Relaxed structures from a DFT study of Re on Al's site in Al2O3 (R-3c)

They can include metastable forms and reference structures, such as a clean host or a free molecule. Learned potentials proposed many of the starting structures, and made any amorphous part.

A periodic cell (Al75O114Re, charge -4), relaxed in HSE06:
190
Lattice="4.7596 10.9917 -4.3321 7.1393 -9.6178 -4.3321 -11.8989 -1.374 -4.3321" pbc="T T T"
Al 0.007 0.002 -11.086
Al 0.017 -2.765 -10.596
Al -2.375 1.365 -10.59
Al 2.386 1.392 -10.605
O -3.1 -5.411 -9.758
O -0.883 -4.173 -9.803
O -3.015 -2.903 -9.807
O -0.681 -1.255 -9.794
O 3.997 -1.291 -9.799
O -3.31 -0.004 -9.799
O -0.687 1.291 -9.808
O 3.993 1.319 -9.798
O 1.641 2.876 -9.764
O -0.935 4.118 -9.753
O 1.66 -2.861 -9.739
O 1.49 0.01 -9.747
O 6.215 0.019 -9.657
O -3.111 2.846 -9.746
O -3.132 5.365 -9.741
Al -2.321 -1.363 -8.975
Al 4.721 2.778 -8.987
Al -4.755 -5.505 -8.904
Al 0.011 -5.505 -8.912
Al 2.454 -1.36 -8.897
Al 7.14 -1.425 -8.867
Al -4.784 2.674 -8.917
Al -0.006 2.76 -8.914
Al -2.404 6.856 -8.879
O -4.99 -1.771 -8.758
Al -2.359 -4.127 -8.456
Al -4.762 -8.245 -8.429
Al 2.386 -4.111 -8.413
Al 0.1 0.024 -8.45
Al 9.503 -0.004 -8.429
Al -2.398 4.105 -8.411
Al 2.359 4.146 -8.435
Al -4.755 8.245 -8.41
Al 4.974 0.03 -8.017
Al -4.436 -0.23 -7.937
O 5.656 -1.619 -7.76
O -1.495 -2.751 -7.701
O -1.475 0.066 -7.692
O 5.492 1.742 -7.74
O -3.838 -9.617 -7.595
O -6.412 -8.353 -7.589
O -1.673 -8.332 -7.605
O -4.04 -6.769 -7.591
O 0.721 -6.748 -7.588
O -6.228 -5.519 -7.585
O -1.456 -5.503 -7.6
O 3.303 -5.489 -7.568
O -4.033 -4.275 -7.617
O 5.504 -4.287 -7.57
O 0.748 -4.234 -7.574
O 7.906 -2.679 -7.614
O 3.126 -2.644 -7.561
O 0.995 -1.352 -7.587
O 10.46 -1.377 -7.604
O -6.372 -0.123 -7.555
O 7.886 -0.122 -7.563
O -4.02 1.544 -7.568
O 0.786 1.517 -7.597
O 10.255 1.487 -7.598
O -6.224 2.739 -7.582
O -1.447 2.754 -7.577
O 3.273 2.797 -7.588
O 8.068 2.77 -7.603
O -4.042 4.016 -7.577
O 0.717 4.022 -7.592
O 5.457 4.123 -7.619
O -6.403 5.604 -7.587
O 3.095 5.622 -7.588
O -3.859 6.845 -7.586
O -6.402 8.131 -7.586
O -4.042 9.741 -7.582
O 3.189 -0.092 -7.542
O -1.686 5.573 -7.548
O 0.914 6.852 -7.545
O -1.669 8.119 -7.532
O -6.531 -2.763 -7.385
Al -4.662 -2.612 -7.054
Al -2.399 -6.853 -6.75
Al 9.517 -2.757 -6.768
Al -7.144 -6.874 -6.728
Al 2.369 -6.856 -6.731
Al 4.79 -2.792 -6.727
Al 0.007 -2.702 -6.725
Al -7.121 1.347 -6.739
Al -2.357 1.312 -6.721
Al 2.411 1.403 -6.72
Al 7.102 1.445 -6.715
Al -4.753 5.489 -6.731
Al -0.015 5.495 -6.742
Al 4.742 5.538 -6.746
Re -2.642 -1.328 -6.59
Al -2.4 9.614 -6.618
Al -0.005 -5.461 -6.273
Al 4.764 -5.511 -6.253
O 5.852 0.124 -6.27
Al -9.506 2.735 -6.265
Al -4.734 2.747 -6.25
Al -0.001 2.741 -6.267
Al 4.76 2.809 -6.31
Al 2.352 6.87 -6.266
Al 2.359 -9.613 -6.238
Al -4.789 -5.441 -6.237
Al -7.152 -1.422 -6.241
Al 2.424 -1.371 -6.232
Al -2.373 6.878 -6.246
Al 7.126 6.867 -6.249
Al 7.13 -1.246 -6.07
O 6.376 2.679 -5.505
O 4.024 -9.724 -5.407
O 1.647 -8.076 -5.44
O 6.406 -8.134 -5.417
O 3.841 -6.854 -5.403
O -0.942 -6.835 -5.445
O -3.119 -5.612 -5.423
O 1.652 -5.583 -5.426
O 6.417 -5.618 -5.417
O -0.726 -4.01 -5.405
O 4.04 -4.028 -5.404
O -8.123 -2.763 -5.364
O 1.499 -2.755 -5.415
O 6.223 -2.765 -5.418
O -10.274 -1.483 -5.403
O -0.631 -1.498 -5.406
O 4.057 -1.505 -5.374
O -7.88 0.114 -5.409
O 1.675 0.119 -5.412
O -10.443 1.364 -5.425
O -5.695 1.383 -5.4
O -0.915 1.38 -5.408
O 3.839 1.43 -5.402
O -7.866 2.631 -5.42
O 1.644 2.64 -5.414
O -3.098 2.697 -5.401
O -5.478 4.231 -5.413
O -0.716 4.215 -5.404
O 4.022 4.257 -5.424
O -3.299 5.503 -5.394
O 1.473 5.469 -5.419
O 6.211 5.497 -5.405
O -0.704 6.71 -5.443
O 4.02 6.764 -5.419
O 6.387 8.347 -5.414
O 1.646 8.355 -5.411
O 3.828 9.622 -5.415
O -5.551 -4.095 -5.327
O -3.385 -2.847 -5.316
O -5.612 -1.476 -5.288
O -3.193 0.273 -5.295
Al 4.993 0.04 -4.653
Al 4.748 -8.239 -4.571
Al -2.397 -4.102 -4.572
Al 2.381 -4.117 -4.565
Al -9.517 -0.009 -4.576
Al -0.006 -0.007 -4.597
Al -2.369 4.13 -4.566
Al 2.387 4.108 -4.576
Al 4.75 8.249 -4.579
Al -4.793 -0.031 -4.547
Al -4.807 -2.774 -4.164
Al 2.351 -6.858 -4.092
Al -0.008 -2.723 -4.107
Al 4.742 -2.741 -4.052
Al 2.422 1.342 -4.087
Al -7.145 1.363 -4.086
Al -2.416 1.382 -4.073
Al 0.016 5.484 -4.098
Al 4.77 5.488 -4.098
O 0.735 1.259 -3.255
O 3.118 5.368 -3.262
O 3.1 -5.385 -3.244
O 0.913 -4.098 -3.247
O -1.646 -2.854 -3.231
O 3.083 -2.879 -3.233
O -4.061 -1.26 -3.217
O 0.736 -1.259 -3.231
O -6.237 0.019 -3.192
O -1.458 0.001 -3.241
O 3.29 0.004 -3.207
O -4.045 1.29 -3.191
O -1.65 2.843 -3.233
O 3.117 2.854 -3.246
O 0.931 4.104 -3.25
Al -2.407 -1.375 -2.427
Al 2.38 -1.37 -2.394
Al 0.008 2.734 -2.413
Al -0.008 -0.007 -1.94

A periodic cell (Al75O114Re, charge -3, net moment 1 μB), relaxed in HSE06:
190
Lattice="4.7596 10.9917 -4.3321 7.1393 -9.6178 -4.3321 -11.8989 -1.374 -4.3321" pbc="T T T"
Al -0.014 -0.006 -11.064
Al -0.014 -2.763 -10.583
Al -2.399 1.353 -10.572
Al 2.373 1.37 -10.6
O -2.94 -2.995 -9.896
O -3.096 -5.448 -9.764
O -0.858 -4.199 -9.788
O 4.007 -1.249 -9.774
O -0.715 1.281 -9.776
O 4.011 1.27 -9.772
O 1.647 2.857 -9.759
O -0.926 4.126 -9.755
O 1.646 -2.858 -9.747
O -0.748 -1.264 -9.745
O -3.321 0.007 -9.736
O 1.455 -0.002 -9.749
O 6.218 0.005 -9.741
O -3.106 2.859 -9.744
O -3.12 5.379 -9.747
Al -2.479 -1.472 -8.965
Al -4.749 -5.508 -8.907
Al 0.031 -5.52 -8.91
Al 2.388 -1.372 -8.899
Al -4.779 2.683 -8.927
Al -0.005 2.758 -8.909
Al 4.748 2.762 -8.936
Al -2.385 6.866 -8.904
Al 7.126 -1.396 -8.824
O -4.447 -1.922 -8.628
Al -2.337 -4.188 -8.497
Al -4.762 -8.257 -8.421
Al 2.38 -4.111 -8.413
Al 0.02 0.014 -8.428
Al 4.784 0.013 -8.397
Al 9.494 -0.007 -8.415
Al -2.398 4.129 -8.424
Al 2.368 4.132 -8.433
Al -4.765 8.241 -8.423
Al -4.431 -0.226 -7.933
O -1.583 -2.749 -7.662
O 5.633 -1.449 -7.7
O 5.456 1.584 -7.692
O -3.838 -9.63 -7.586
O -6.413 -8.36 -7.584
O -1.657 -8.359 -7.596
O -4.034 -6.787 -7.584
O 0.738 -6.761 -7.589
O -6.219 -5.508 -7.59
O -1.442 -5.531 -7.598
O 3.304 -5.482 -7.567
O -3.994 -4.303 -7.605
O 0.741 -4.241 -7.573
O 5.495 -4.243 -7.575
O 7.886 -2.685 -7.635
O 3.113 -2.634 -7.583
O 0.94 -1.374 -7.588
O 10.468 -1.389 -7.62
O -6.338 -0.138 -7.58
O 3.116 -0.1 -7.579
O 0.759 1.52 -7.596
O 10.244 1.479 -7.581
O -4.012 1.554 -7.56
O -6.218 2.745 -7.585
O 8.059 2.748 -7.585
O -1.444 2.797 -7.572
O 3.277 2.774 -7.592
O -4.039 4.033 -7.582
O 0.725 4.029 -7.588
O 5.458 4.066 -7.628
O -6.4 5.605 -7.591
O -1.67 5.603 -7.571
O 3.103 5.612 -7.589
O -3.847 6.871 -7.582
O 0.916 6.863 -7.557
O -6.411 8.134 -7.575
O -1.662 8.126 -7.571
O -4.033 9.731 -7.59
O -6.483 -2.669 -7.529
O 7.872 -0.118 -7.536
O -1.5 0.102 -7.546
Al -4.635 -2.664 -6.964
Al 9.514 -2.786 -6.824
Al -7.105 1.345 -6.757
Al -7.135 -6.876 -6.736
Al -2.389 -6.874 -6.745
Al 2.38 -6.859 -6.723
Al -0.016 -2.733 -6.717
Al 4.787 -2.724 -6.747
Al -2.354 1.44 -6.697
Al 2.386 1.388 -6.738
Al 7.06 1.406 -6.667
Al -4.758 5.504 -6.737
Al -0.011 5.51 -6.739
Al 4.751 5.511 -6.748
Al -2.378 9.618 -6.728
Re -2.581 -1.301 -6.476
Al -4.767 -5.463 -6.253
Al 0.001 -5.487 -6.267
Al -7.118 -1.41 -6.258
Al 2.381 -1.381 -6.25
Al -9.5 2.716 -6.269
Al -4.74 2.765 -6.262
Al 0.009 2.766 -6.26
Al 4.749 2.769 -6.293
Al -2.373 6.887 -6.255
Al 2.361 6.88 -6.257
Al 7.132 6.869 -6.254
Al 2.377 -9.615 -6.246
Al 4.764 -5.49 -6.249
Al 7.153 -1.233 -5.984
O 6.006 0.161 -5.862
O 6.367 2.72 -5.519
O 4.028 -9.727 -5.407
O 1.651 -8.109 -5.427
O 6.408 -8.137 -5.41
O -0.929 -6.868 -5.439
O 3.843 -6.859 -5.401
O -3.107 -5.625 -5.417
O 1.656 -5.604 -5.421
O 6.419 -5.616 -5.415
O -5.53 -4.05 -5.397
O -0.721 -4.026 -5.407
O 4.044 -4.018 -5.406
O -8.089 -2.753 -5.402
O 1.502 -2.778 -5.417
O 6.221 -2.749 -5.417
O -10.252 -1.485 -5.408
O -0.586 -1.516 -5.379
O 4.007 -1.505 -5.4
O -7.863 0.102 -5.425
O 1.655 0.124 -5.418
O -10.437 1.354 -5.422
O -5.681 1.384 -5.415
O -0.905 1.429 -5.369
O 3.791 1.427 -5.41
O -7.855 2.616 -5.422
O -3.096 2.718 -5.404
O 1.639 2.653 -5.413
O -5.468 4.234 -5.411
O -0.723 4.243 -5.407
O 4.023 4.249 -5.434
O -3.302 5.522 -5.404
O 1.468 5.481 -5.428
O 6.214 5.5 -5.415
O -0.725 6.745 -5.432
O 4.027 6.76 -5.423
O 1.642 8.364 -5.405
O 6.403 8.353 -5.408
O 3.835 9.624 -5.415
O -3.351 -2.861 -5.34
O -5.554 -1.479 -5.332
O -3.155 0.302 -5.319
Al 4.749 -8.245 -4.557
Al -2.371 -4.128 -4.561
Al 2.392 -4.128 -4.571
Al -9.51 -0.01 -4.579
Al -4.774 -0.002 -4.554
Al -0.008 -0.001 -4.591
Al 4.779 0.046 -4.61
Al 2.388 4.121 -4.586
Al -2.374 4.158 -4.561
Al 4.752 8.247 -4.576
Al -4.777 -2.769 -4.154
Al 2.368 -6.876 -4.082
Al 0.016 -2.729 -4.094
Al 4.752 -2.74 -4.085
Al -7.141 1.37 -4.103
Al -2.385 1.402 -4.054
Al 2.377 1.375 -4.098
Al 0.008 5.49 -4.102
Al 4.78 5.491 -4.108
O 0.932 4.103 -3.256
O 3.125 5.357 -3.276
O 3.107 -5.389 -3.245
O 0.924 -4.113 -3.246
O -1.639 -2.86 -3.231
O 3.103 -2.871 -3.235
O -4.036 -1.254 -3.248
O 0.751 -1.257 -3.22
O -6.226 0.02 -3.229
O -1.451 0.003 -3.241
O 3.302 0.02 -3.249
O -4.035 1.288 -3.204
O 0.733 1.263 -3.243
O -1.65 2.871 -3.224
O 3.124 2.85 -3.25
Al -2.39 -1.376 -2.415
Al 2.394 -1.367 -2.404
Al 0.005 2.744 -2.403
Al 0 -0.007 -1.932

A periodic cell (Al75O114Re, charge -2), relaxed in HSE06:
190
Lattice="4.7596 10.9917 -4.3321 7.1393 -9.6178 -4.3321 -11.8989 -1.374 -4.3321" pbc="T T T"
Al -0.004 -0.004 -11.093
Al -0.008 -2.754 -10.592
Al -2.369 1.37 -10.592
Al 2.385 1.373 -10.597
O -3.123 -5.399 -9.759
O -0.914 -4.176 -9.823
O -3.107 -2.874 -9.801
O -0.716 -1.254 -9.801
O -3.314 0.006 -9.801
O 1.479 -0.006 -9.759
O -0.685 1.296 -9.823
O 1.659 2.854 -9.752
O 1.646 -2.861 -9.748
O 4.03 -1.26 -9.746
O 6.214 0.004 -9.748
O 4.031 1.265 -9.749
O -3.104 2.855 -9.748
O -0.922 4.125 -9.748
O -3.119 5.369 -9.739
Al -4.769 -5.496 -8.894
Al 0.002 -5.493 -8.91
Al -2.379 -1.374 -8.891
Al 2.385 -1.382 -8.894
Al 7.139 -1.375 -8.911
Al -0.002 2.748 -8.91
Al -4.754 2.756 -8.894
Al 4.757 2.753 -8.908
Al -2.394 6.857 -8.903
Al -2.393 -4.168 -8.469
Al -4.792 0.035 -8.469
Al 0.047 0.011 -8.469
Al 9.52 0 -8.45
Al -4.757 -8.245 -8.424
Al 2.365 -4.118 -8.408
Al 4.76 0.003 -8.424
Al -2.374 4.107 -8.408
Al 2.376 4.122 -8.428
Al -4.757 8.245 -8.423
O -1.543 -2.779 -7.794
O -4.014 -1.395 -7.794
O -1.58 0.053 -7.794
O -3.824 -9.622 -7.597
O -6.412 -8.351 -7.591
O -1.648 -8.359 -7.584
O -4.032 -6.766 -7.581
O 0.728 -6.757 -7.581
O -6.218 -5.502 -7.585
O -1.461 -5.525 -7.6
O 3.3 -5.479 -7.562
O -4.031 -4.247 -7.585
O 0.729 -4.238 -7.575
O 5.491 -4.229 -7.577
O -6.414 -2.633 -7.575
O 3.116 -2.634 -7.585
O 7.864 -2.64 -7.596
O 0.935 -1.368 -7.585
O 5.68 -1.378 -7.591
O 10.445 -1.376 -7.608
O -6.433 -0.093 -7.6
O 3.117 -0.11 -7.581
O 7.865 -0.113 -7.608
O -4.041 1.493 -7.585
O 0.757 1.497 -7.6
O 5.487 1.499 -7.597
O 10.249 1.489 -7.608
O -1.453 2.75 -7.575
O -6.222 2.754 -7.581
O 3.305 2.752 -7.584
O 8.061 2.754 -7.596
O -4.035 4.015 -7.585
O 0.729 4.009 -7.581
O 5.487 4.018 -7.579
O -6.405 5.608 -7.591
O -1.664 5.597 -7.562
O 3.111 5.598 -7.579
O -3.841 6.869 -7.577
O -6.404 8.131 -7.596
O -1.658 8.125 -7.57
O -4.023 9.728 -7.579
O 0.908 6.838 -7.522
Al 9.518 -2.742 -6.761
Al 7.145 1.373 -6.761
Al -7.134 -6.871 -6.73
Al -2.381 -6.872 -6.737
Al 2.372 -6.855 -6.725
Al -4.667 -2.693 -6.726
Al -0.093 -2.696 -6.726
Al 4.759 -2.743 -6.73
Al -2.377 1.267 -6.726
Al -7.14 1.377 -6.737
Al 2.384 1.374 -6.737
Al -4.763 5.492 -6.73
Al -0.008 5.481 -6.725
Al 4.758 5.5 -6.738
Al -2.374 9.618 -6.738
Re -2.379 -1.374 -6.403
Al 2.384 -9.606 -6.262
Al 0.002 -5.476 -6.27
Al 4.762 -5.494 -6.255
Al -7.123 -1.384 -6.27
Al 7.139 -1.363 -6.26
Al -9.522 2.745 -6.264
Al -0.017 2.739 -6.27
Al 4.759 2.752 -6.264
Al -2.382 6.871 -6.255
Al 2.368 6.867 -6.262
Al 7.14 6.867 -6.255
Al -4.761 -5.471 -6.245
Al 2.36 -1.388 -6.245
Al -4.737 2.737 -6.245
O 6.36 0.133 -5.491
O 4.034 -9.728 -5.421
O 1.644 -8.129 -5.402
O 6.417 -8.13 -5.416
O -0.916 -6.868 -5.42
O 3.841 -6.859 -5.404
O -3.104 -5.632 -5.409
O 1.654 -5.613 -5.408
O 6.414 -5.608 -5.414
O -5.549 -4.046 -5.404
O -0.719 -4.022 -5.412
O 4.05 -4.012 -5.407
O 1.52 -2.783 -5.404
O -8.067 -2.747 -5.408
O 6.219 -2.742 -5.416
O -10.241 -1.48 -5.402
O -5.502 -1.487 -5.412
O 4.029 -1.487 -5.415
O -7.869 0.106 -5.42
O 1.671 0.127 -5.409
O -10.439 1.374 -5.417
O -5.705 1.383 -5.409
O -0.916 1.388 -5.412
O 3.839 1.384 -5.42
O -7.877 2.633 -5.42
O 1.648 2.641 -5.42
O -3.109 2.708 -5.404
O 6.406 2.657 -5.427
O -5.485 4.233 -5.415
O -0.724 4.239 -5.408
O 4.03 4.232 -5.417
O -3.309 5.513 -5.407
O 1.459 5.488 -5.402
O 6.216 5.494 -5.414
O -0.739 6.755 -5.404
O 4.03 6.753 -5.416
O 6.419 8.348 -5.405
O 1.649 8.357 -5.421
O 3.838 9.615 -5.421
O -3.417 -2.913 -5.311
O -0.527 -1.503 -5.311
O -3.194 0.294 -5.311
Al 4.76 -8.242 -4.578
Al -2.362 -4.125 -4.573
Al 2.4 -4.128 -4.57
Al -9.512 0 -4.576
Al -4.77 -0.013 -4.573
Al -0.005 0.016 -4.573
Al 4.762 -0.002 -4.578
Al -2.383 4.142 -4.57
Al 2.377 4.117 -4.576
Al 4.762 8.243 -4.578
Al 2.378 -6.869 -4.09
Al -4.762 -2.788 -4.083
Al 0.037 -2.731 -4.083
Al 4.771 -2.736 -4.076
Al -7.137 1.378 -4.096
Al -2.412 1.397 -4.083
Al 2.383 1.37 -4.096
Al 0.001 5.494 -4.09
Al 4.758 5.495 -4.091
O 3.104 2.86 -3.252
O 3.099 5.376 -3.265
O 3.112 -5.388 -3.245
O 0.933 -4.125 -3.237
O -1.641 -2.874 -3.24
O 3.125 -2.866 -3.23
O -4.047 -1.263 -3.24
O 0.764 -1.259 -3.19
O -6.226 0.003 -3.247
O -1.449 0.015 -3.24
O 3.304 0 -3.249
O -4.051 1.291 -3.19
O 0.736 1.269 -3.247
O -1.653 2.87 -3.237
O 0.918 4.117 -3.247
Al -2.379 -1.374 -2.45
Al 2.397 -1.374 -2.393
Al -0.002 2.744 -2.405
Al 0.009 -0.009 -1.93

A periodic cell (Al75O114Re, charge -1, net moment 1 μB), relaxed in HSE06:
190
Lattice="4.7596 10.9917 -4.3321 7.1393 -9.6178 -4.3321 -11.8989 -1.374 -4.3321" pbc="T T T"
Al 0 0 -11.093
Al 0.001 -2.752 -10.598
Al -2.371 1.376 -10.596
Al 2.384 1.374 -10.596
O -3.115 -5.388 -9.751
O -0.916 -4.147 -9.783
O -3.099 -2.86 -9.773
O 1.65 -2.861 -9.751
O -0.714 -1.256 -9.788
O -3.31 0.005 -9.786
O 1.474 -0.004 -9.757
O -0.696 1.287 -9.803
O 4.032 -1.261 -9.747
O 6.215 0.003 -9.746
O 4.03 1.263 -9.747
O -3.106 2.856 -9.749
O 1.656 2.853 -9.75
O -0.925 4.122 -9.748
O -3.121 5.372 -9.743
Al -4.764 -5.495 -8.897
Al 0.002 -5.495 -8.909
Al -2.361 -1.353 -8.923
Al 2.387 -1.381 -8.902
Al 7.139 -1.375 -8.907
Al 4.757 2.749 -8.904
Al -4.757 2.754 -8.899
Al -0.001 2.75 -8.91
Al -2.399 6.859 -8.903
Al -4.784 0.02 -8.458
Al 0.044 0.016 -8.461
Al -4.759 -8.243 -8.426
Al -2.384 -4.147 -8.446
Al 2.38 -4.122 -8.421
Al 4.762 0.001 -8.423
Al 9.519 0 -8.443
Al -2.378 4.116 -8.416
Al 2.376 4.117 -8.424
Al -4.76 8.246 -8.426
O -1.599 0.029 -7.751
O -1.574 -2.717 -7.691
O -3.959 -1.403 -7.713
O -3.829 -9.62 -7.595
O -6.413 -8.352 -7.59
O -1.653 -8.357 -7.582
O -4.033 -6.763 -7.581
O 0.725 -6.756 -7.578
O -6.219 -5.502 -7.586
O -1.459 -5.513 -7.59
O 3.303 -5.485 -7.569
O -4.031 -4.242 -7.581
O 0.737 -4.242 -7.582
O 5.492 -4.231 -7.578
O -6.419 -2.638 -7.575
O 3.117 -2.635 -7.586
O 7.868 -2.636 -7.584
O 0.936 -1.372 -7.59
O 5.683 -1.375 -7.585
O 10.444 -1.375 -7.598
O -6.424 -0.102 -7.591
O 3.116 -0.11 -7.58
O 7.868 -0.112 -7.596
O -4.038 1.487 -7.585
O 0.751 1.495 -7.594
O 5.487 1.493 -7.589
O 10.249 1.488 -7.6
O 3.305 2.75 -7.581
O -6.22 2.75 -7.58
O -1.453 2.757 -7.579
O 8.061 2.752 -7.591
O -4.035 4.012 -7.586
O 0.729 4.007 -7.579
O 5.486 4.014 -7.577
O -6.408 5.607 -7.588
O -1.663 5.6 -7.567
O 3.108 5.599 -7.579
O -3.843 6.869 -7.581
O -6.407 8.131 -7.594
O -1.659 8.126 -7.571
O -4.028 9.729 -7.581
O 0.908 6.84 -7.528
Al 7.143 1.374 -6.756
Al -7.138 -6.87 -6.736
Al -2.384 -6.872 -6.736
Al 2.373 -6.857 -6.726
Al -4.736 -2.741 -6.712
Al 0.007 -2.749 -6.732
Al 4.763 -2.745 -6.734
Al 9.522 -2.743 -6.75
Al -2.377 1.338 -6.736
Al -7.141 1.376 -6.736
Al 2.386 1.375 -6.737
Al -4.761 5.492 -6.737
Al -0.008 5.481 -6.724
Al 4.756 5.498 -6.738
Al -2.38 9.617 -6.736
Al 2.382 -9.607 -6.252
Al -0.003 -5.496 -6.261
Al 4.762 -5.495 -6.256
Al -7.135 -1.379 -6.262
Al 2.379 -1.377 -6.254
Al 7.143 -1.367 -6.257
Re -2.4 -1.347 -6.339
Al -9.522 2.748 -6.26
Al -0.006 2.742 -6.265
Al 4.76 2.752 -6.26
Al -2.38 6.87 -6.256
Al 2.367 6.865 -6.257
Al 7.137 6.867 -6.258
Al -4.763 -5.487 -6.248
Al -4.749 2.742 -6.249
O 6.384 0.124 -5.456
O 4.033 -9.728 -5.419
O 1.644 -8.129 -5.401
O 6.413 -8.132 -5.42
O -0.921 -6.873 -5.416
O 3.838 -6.861 -5.407
O -3.109 -5.633 -5.409
O 1.651 -5.612 -5.411
O 6.414 -5.608 -5.415
O -5.55 -4.045 -5.414
O -0.722 -4.022 -5.415
O 4.044 -4.011 -5.411
O 1.504 -2.776 -5.421
O -8.071 -2.747 -5.411
O 6.221 -2.743 -5.414
O -10.247 -1.483 -5.411
O -5.504 -1.487 -5.41
O -0.566 -1.509 -5.363
O 4.033 -1.487 -5.415
O -7.872 0.11 -5.418
O 1.67 0.122 -5.413
O -10.441 1.374 -5.417
O -5.705 1.385 -5.407
O -0.922 1.376 -5.42
O 3.841 1.38 -5.416
O -7.877 2.637 -5.416
O 1.65 2.638 -5.416
O 6.409 2.648 -5.422
O -3.107 2.695 -5.413
O -5.487 4.234 -5.417
O -0.723 4.234 -5.408
O 4.03 4.232 -5.414
O -3.306 5.508 -5.411
O 1.459 5.489 -5.399
O 6.214 5.494 -5.415
O -0.736 6.755 -5.402
O 4.028 6.754 -5.418
O 1.649 8.357 -5.418
O 6.412 8.351 -5.413
O 3.836 9.615 -5.424
O -3.424 -2.908 -5.325
O -3.204 0.278 -5.333
Al 4.759 -8.242 -4.579
Al -2.375 -4.135 -4.568
Al 2.394 -4.129 -4.572
Al -9.519 0 -4.576
Al -4.791 -0.005 -4.553
Al 0.008 0.011 -4.575
Al 4.761 -0.002 -4.574
Al -2.378 4.138 -4.571
Al 2.379 4.118 -4.571
Al 4.759 8.243 -4.581
Al 2.377 -6.87 -4.089
Al -4.766 -2.782 -4.072
Al 0.017 -2.743 -4.085
Al 4.765 -2.744 -4.083
Al -7.146 1.381 -4.093
Al -2.41 1.395 -4.081
Al 2.385 1.374 -4.093
Al 0.004 5.496 -4.087
Al 4.758 5.494 -4.092
O -1.456 0.006 -3.255
O 0.733 1.266 -3.251
O 3.105 5.381 -3.254
O 3.109 -5.386 -3.247
O 0.927 -4.124 -3.245
O -1.651 -2.87 -3.249
O 3.115 -2.864 -3.241
O -4.048 -1.261 -3.241
O 0.749 -1.26 -3.22
O -6.229 0.005 -3.244
O 3.302 0.001 -3.249
O -4.05 1.286 -3.2
O -1.652 2.866 -3.243
O 3.106 2.861 -3.249
O 0.921 4.119 -3.244
Al -2.384 -1.375 -2.437
Al 2.387 -1.375 -2.4
Al -0.001 2.745 -2.406
Al 0.003 -0.006 -1.931
